Calculated properties

RPBE on rescaled r²SCAN geometries predicts that a H interstitial defect in Ta (P42/mnm, tetragonal) (another low site, H next to 4 Ta, 1.93 Å from the nearest ideal Ta site) (remark: not checked against measurements) has a relative energy (above r2SCAN's most stable site, which has H next to 4 Ta; without zero-point energy) of 0.06 eV.
r²SCAN predicts that interstitial C in TiSi2 (Cmcm) (another low site, C next to 3 Si and 2 Ti, 1.77 Å from the nearest ideal Ti site) (remark: not checked against measurements) has a relative energy (above r2SCAN's most stable site, which has C next to 3 Si and 2 Ti; without zero-point energy) of 0.15 eV.
r²SCAN predicts that interstitial B in Ti2N (P42/mnm) (another low site, B takes a site of N and pushes that atom out, B next to 6 Ti and 1 N, host N displaced off the lattice sites, 0.18 Å from the nearest ideal N site) (remark: not checked against measurements) has a relative energy (above r2SCAN's most stable site, which has B next to 6 Ti and 2 N; without zero-point energy) of 0.07 eV.
r²SCAN gives interstitial I in TiSi (Pnma) (another low site, I takes a site of Si and pushes that atom out, I next to 7 Ti and 4 Si, host Si displaced off the lattice sites, 0.10 Å from the nearest ideal Si site) (remark: not checked against measurements; the lowest interstitial has a host atom off its site, which may take a high barrier to reach; the small cell strains the interstitial, raising its energy) a relative energy (above r2SCAN's most stable site, which has I next to 7 Ti and 4 Si, host Si displaced off the lattice sites; without zero-point energy) of 0.13 eV.
r²SCAN+rVV10 on rescaled r²SCAN geometries predicts that interstitial F in RuO2 (P42/mnm) (another low site, F next to 1 Ru and 6 O, 1.47 Å from the nearest ideal O site) (remark: not checked against measurements; run without spin, though r2SCAN would give the crystal moments) has a relative energy (above r2SCAN's most stable site, which has F next to 3 Ru and 4 O, host O displaced off the lattice sites; without zero-point energy) of 0.16 eV.
PBEsol on rescaled r²SCAN geometries gives interstitial O in TaSi2 (P6222) (another low site, O next to 2 Si and 2 Ta, 1.40 Å from the nearest ideal Si site) (remark: not checked against measurements) a relative energy (above r2SCAN's most stable site, which has O next to 2 Si; without zero-point energy) of 0.09 eV.
RPBE on rescaled r²SCAN geometries predicts that a C interstitial defect in MoP (P-6m2, hexagonal) (another low site, C next to 1 P and 3 Mo, host P displaced off the lattice sites, 0.95 Å from the nearest ideal P site) (remark: not checked against measurements) has a relative energy (above r2SCAN's most stable site, which has C next to 3 Mo and 6 P; without zero-point energy) of 0.11 eV.